Simulation summary

* CH3NH2* → CH2NH2* + H* on Mo(110): r2SCAN+rVV10//rev-vdW-DF2 (remark: not checked against measurements) surface reaction energy ΔE, each adsorbate in its own cell -0.66 eV
* clean W(110), reaction CF3COOH → C2OF3* + O* + H* (in which further bonds part too), A = 1.13 nm² per cell: optB88-vdW//r2SCAN+rVV10 (remark: not checked against measurements; other bonds change too) reaction energy with the products still adsorbed and the surface annealed, referenced to the separated reactants -4.83 eV
* hydroxylated monoclinic ZrO2(-111) facet bearing 4.5 bridging OH groups per square nanometer, reaction O-H* + RuCpEt(CO)2 → O-Ru(C5H5)(CO)2* + C2H6 (RuCpEt(CO)2 = dicarbonyl(cyclopentadienyl)(ethyl)ruthenium), A = 1.33 nm² per cell: r2SCAN+rVV10 (remark: not checked against measurements) adsorbed-product state energy with respect to the isolated reactants -1.08 eV, reaction energy from the separated reactants to the separated products -0.79 eV, desorption energy of the gaseous by-product 0.29 eV
* clean Ru(0001), reaction Hf(NEtMe)4 → Hf(NEtMe)3* + NEtMe* (Hf(NEtMe)4 = tetrakis(ethylmethylamido)hafnium), A = 1.01 nm² per cell: optB88-vdW//r2SCAN+rVV10 (remark: not checked against measurements) adsorbed-product state energy with respect to the isolated reactants -2.42 eV
* amorphous SiO2 surface with an OH density of 4.1 nm⁻², reaction O-H* + Hf(OiPr)4 → O-Hf(OiPr)3* + iPrOH (Hf(OiPr)4 = tetraisopropoxohafnium) at a full inhibitor layer of bis(dimethylamino)dimethylsilane (bound by SiMe2(NMe2)2 + H* → SiC4H12N* + C2H7N; 2.1 per nm²), less one molecule per cell,, A = 1.45 nm² per cell: optB88-vdW//r2SCAN+rVV10 (remark: not checked against measurements; one patch of a glass that a learned potential made; the reference layer relaxed to a lower form; the slab has a lower form) adsorbed-product state energy with respect to the isolated reactants -2.18 eV
* the reaction BH3* + Cl* → BH2* + HCl* on Ir(111): RPBE//rev-vdW-DF2 (remark: not checked against measurements) surface reaction energy ΔE, each adsorbate in its own cell 0.98 eV
* the reaction Ti(N(CH3)2)2(NH2)Cl* → Ti(N(CH3)2)2(HCl)(NH)* on N/Ti-terminated TiN(100): optB88-vdW//rev-vdW-DF2 (remark: this method puts whole depositions too far uphill) surface reaction energy ΔE, each adsorbate in its own cell 2.53 eV
* reaction Rh(EtCp)(CO)2* → Rh(EtCp)(CO)* + CO* on Rh(111): RPBE//rev-vdW-DF2 (remark: this method puts whole depositions too far uphill) surface reaction energy ΔE, each adsorbate in its own cell -0.53 eV
* OC(O)CFO* → CFC(O)O* + O* on Cu(111): r2SCAN+rVV10//rev-vdW-DF2 (remark: not checked against measurements) surface reaction energy ΔE, each adsorbate in its own cell 1.51 eV
* beta-ZrF4 (-111), ligand transfer F* + Sn(acac)2 → acac* + SnF(acac), which hands acac to a top Zr atom (originally bonded to 6 F), surface area of 1.80 nm² per cell: HSE06-D3(BJ)//r2SCAN+rVV10 (remark: not checked against measurements) reaction energy from the separated reactants to the separated products -0.66 eV, reaction energy from the separated reactants to the adsorbed products, before desorption -1.92 eV, product desorption energy 1.27 eV
* Si2H6* dissociation to 2 SiH3* on CsCl-type RuSi(110) with Ru/Si termination: rev-vdW-DF2 (remark: not checked against measurements; an adsorbate has partly split) surface reaction energy ΔE, each adsorbate in its own cell 0.05 eV
* adsorbed H2O + adsorbed Cl → adsorbed HCl + adsorbed OH on Si-terminated NbSi2(10-12): optB88-vdW//rev-vdW-DF2 (remark: not checked against measurements) surface reaction energy ΔE, each adsorbate in its own cell 0.37 eV
* Cl atom transfer from adsorbed SiClI2 to the Si-terminated CoSi2(111) surface, leaving SiI2*: RPBE//rev-vdW-DF2 (remark: not checked against measurements) surface reaction energy ΔE, each adsorbate in its own cell -0.03 eV
* otherwise clean Si(001)-2×1, reaction Si2H5* → SiH2* + SiH3* (decomposition of an adsorbed fragment; the group's SiH3 moves to a surface Si atom that is three or more bonds from its site, and its Si atom bonds to a surface Si atom that is bonded to its site) at neighbouring atoms of two dimers in one row (Si-Si2H5 and Si-H), 2.36 nm² cell: RPBE//r2SCAN+rVV10 (remark: not checked against measurements; a bare dimer is flat rather than buckled in some state; its electronic state is in doubt) ΔEr to the product at the lowest-energy site found -0.71 eV
* OH-terminated a-WO3 (4.1 OH/nm²) as a model for tungsten native oxide, reaction pyridine → C5H5N(H)* (in which the surface's O-H bond parts, with what it took from the surface in brackets), A = 1.46 nm² per cell: HSE06-D3(BJ)//r2SCAN+rVV10 (remark: not checked against measurements; one patch of a glass that a learned potential made) adsorbed-product state energy with respect to the isolated reactants -1.48 eV
* H atom transfer from adsorbed CH3CHCHC to the Si-terminated Mo3Si(110) surface, leaving CH2CHCHC*: r2SCAN+rVV10//rev-vdW-DF2 (remark: not checked against measurements) surface reaction energy ΔE, each adsorbate in its own cell 0.50 eV